- antipolar orthorhombic Pbca Hf0.5Zr0.5O2 with a magnesium cation fraction of 3.12% and a compensating oxygen-vacancy concentration of 1.56% of O sites, in-plane lattice fixed to the polar phase's (111) plane at +2% biaxial strain, most stable orientation of this phase, one Zr16Hf15MgO63 special quasirandom structure: PBEsol (remark: not checked against measurements) shortest edge length of the pseudo-cubic unit cell 5.063 Å, pseudocubic lattice parameter bpc, with apc ≤ bpc ≤ cpc 5.102 Å, largest pseudocubic lattice parameter 5.281 Å
- antipolar orthorhombic (Pbca) HfO2 with Ta on 3.12% of the cation sites and N on 1.56% of the anion sites, stress-free, one quasi-random Hf31TaO63N cell: LDA (remark: not checked against measurements) shortest edge length of the pseudo-cubic unit cell 4.946 Å, pseudocubic lattice parameter bpc, with apc ≤ bpc ≤ cpc 5.000 Å, largest pseudocubic lattice parameter 5.173 Å
- orthorhombic HfO2 (Pbcn, nonpolar) doped with 6.25 cation% V and 3.12 anion% N, no applied stress, one SQS realization with cell contents Hf30V2O62N2: PBEsol (remark: not checked against measurements) shortest edge length of the pseudo-cubic unit cell 4.883 Å, pseudocubic lattice parameter bpc, with apc ≤ bpc ≤ cpc 5.166 Å, largest pseudocubic lattice parameter 5.703 Å
- dual cation-doped m-HfO2 (P21/c) with Y on 12.5% and Si on 6.25% of cation sites and charge-compensating vacancies on 3.12% of O sites, no applied stress, one SQS realization with cell contents Hf26Y4Si2O62: PBEsol (remark: not checked against measurements) shortest edge length of the pseudo-cubic unit cell 5.182 Å, pseudocubic lattice parameter bpc, with apc ≤ bpc ≤ cpc 5.191 Å, largest pseudocubic lattice parameter 5.276 Å
- non-polar orthorhombic (Pbcn) HfO2 with Al on 6.25% of the cation sites and Ta on 6.25% of the cation sites, stress-free, one quasi-random Hf28Al2Ta2O64 cell: r2SCAN+rVV10 (remark: not checked against measurements) shortest edge length of the pseudo-cubic unit cell 4.866 Å, pseudocubic lattice parameter bpc, with apc ≤ bpc ≤ cpc 5.160 Å, largest pseudocubic lattice parameter 5.670 Å
- 12.5 cat.% Y + 6.25 cat.% Ce co-doped tetragonal ZrO2 (P42/nmc) with compensating O vacancies on 3.12% of O sites, no applied stress, one SQS realization with cell contents Zr26Y4Ce2O62: LDA shortest edge length of the pseudo-cubic unit cell 5.086 Å, pseudocubic lattice parameter bpc, with apc ≤ bpc ≤ cpc 5.101 Å, largest pseudocubic lattice parameter 5.107 Å
- monoclinic (P21/c) HfO2 with Ta on 12.5% of the cation sites and compensating vacancies on 3.12% of the cation sites, stress-free, one quasi-random Hf27Ta4O64 cell: r2SCAN+rVV10 (remark: not checked against measurements) shortest edge length of the pseudo-cubic unit cell 5.073 Å, pseudocubic lattice parameter bpc, with apc ≤ bpc ≤ cpc 5.172 Å, largest pseudocubic lattice parameter 5.238 Å
- ZrO2:Si,Sn (6.25 and 6.25 cat%, respectively) in the monoclinic P21/c phase, no applied stress, one SQS realization with cell contents Zr28Si2Sn2O64: LDA (remark: not checked against measurements; a more distorted form of the stress-free monoclinic phase is lower) shortest edge length of the pseudo-cubic unit cell 5.061 Å, pseudocubic lattice parameter bpc, with apc ≤ bpc ≤ cpc 5.095 Å, largest pseudocubic lattice parameter 5.298 Å
- Ce-doped antipolar orthorhombic Pbca Hf0.5Zr0.5O2 with 6.25% of the cation sites occupied by Ce, in-plane lattice fixed to the polar phase's (111) plane at +1% biaxial strain, most stable orientation of this phase, one Hf15Zr15Ce2O64 special quasirandom structure: PBEsol (remark: not checked against measurements) shortest edge length of the pseudo-cubic unit cell 5.070 Å, pseudocubic lattice parameter bpc, with apc ≤ bpc ≤ cpc 5.100 Å, largest pseudocubic lattice parameter 5.271 Å
- dual cation-doped m-ZrO2 (P21/c) with Gd on 12.5% and Ge on 6.25% of cation sites and charge-compensating vacancies on 3.12% of O sites, no applied stress, one SQS realization with cell contents Zr26Gd4Ge2O62: HSE06 (remark: not checked against measurements) shortest edge length of the pseudo-cubic unit cell 5.155 Å, pseudocubic lattice parameter bpc, with apc ≤ bpc ≤ cpc 5.207 Å, largest pseudocubic lattice parameter 5.382 Å
- Ga-doped monoclinic Hf0.5Zr0.5O2 (P21/c) with Ga on 6.25% of cation sites and charge-compensating vacancies on 1.56% of O sites, in-plane lattice fixed to the polar phase's (001) plane at -3% biaxial strain, most stable orientation of this phase, one Hf15Zr15Ga2O63 special quasirandom structure: r2SCAN+rVV10 (remark: not checked against measurements) shortest edge length of the pseudo-cubic unit cell 4.876 Å, pseudocubic lattice parameter bpc, with apc ≤ bpc ≤ cpc 5.086 Å, largest pseudocubic lattice parameter 5.394 Å
- monoclinic (P21/c) ZrO2, clamped to the polar phase's (111) plane at +2% biaxial strain, in its own lowest orientation: PBEsol (remark: not checked against measurements) shortest edge length of the pseudo-cubic unit cell 4.957 Å, pseudocubic lattice parameter bpc, with apc ≤ bpc ≤ cpc 5.118 Å, largest pseudocubic lattice parameter 5.334 Å